DFT results

## C [Fd-3m], O on C's site next to Sn on C's site, charge -1, spin 1/2, about C1 symmetry, nucleus: C with 4 C at 1.52 to 1.55 Å, 2.28 Å from the atom with the most spin
HSE06 results
¹³C isotropic hyperfine parameter a_iso: 55.1 MHz
anisotropic ¹³C HFC A_aniso (A∥ = A_iso + 2A_aniso): 5.03 MHz
spin density integrated over the atom's Voronoi cell: 0.046 electrons
site-projected net spin of s character (PAW sphere): 0.008 electrons
net p-electron spin within the atom's projector augmented-wave sphere: 0.023 electrons

## 4H-silicon carbide, Si-site vanadium adjacent to an interstitial H atom, 4H polytype, charge +1, spin 1/2, on the quasi-cubic site of Si, about C1 symmetry, nucleus: C with 3 Si at 1.87 to 1.88 Å and 1 V at 1.92 Å, 1.92 Å from the atom with the most spin
DD-PBE0 on HSE06 geometries results
¹³C isotropic hyperfine parameter a_iso: -12.5 MHz
anisotropic ¹³C HFC A_aniso (A∥ = A_iso + 2A_aniso): 2.09 MHz
spin density integrated over the atom's Voronoi cell: -0.004 electrons